Computed values

We ran PBEsol+D3(BJ)-ATM on CaOF (C2/m, #12) and found that its total (electronic + ionic) dielectric constant is 8.1.
We ran SCAN+rVV10 on InHgPdPt (Pmmm, #47) (at 16 GPa) and found that its N(E) within ~0.2 eV of EF is 0.391 states/eV per atom and its avg. Fermi velocity vF is 7.268 10⁵ m/s.
We ran MACE-MPA-0 (machine-learned potential) on IrNi₅Ge₃ (Amm2, #38) (remark: without LO-TO splitting) and found that its highest optical phonon frequency at Γ is 286 cm-1.
When defect chalcopyrite Al₂CdSe₄ (I-4, #82) is calculated with r2SCAN, the cell parameter a is 5.821 Å, the c-axis lattice parameter is 10.76 Å, the calculated density is 4.393 g/cm³, the mean distance to the closest neighbouring atom is 2.436 Å, the shortest Al–neighbor distance in the first coordination shell is 2.398 Å and the largest Al–ligand distance in the first coordination shell is 2.399 Å. In the lab, it shows a = 5.747, c = 10.68 Å (defect chalcopyrite, 298 K) and a density of 4.54 g/cm³ (defect chalcopyrite).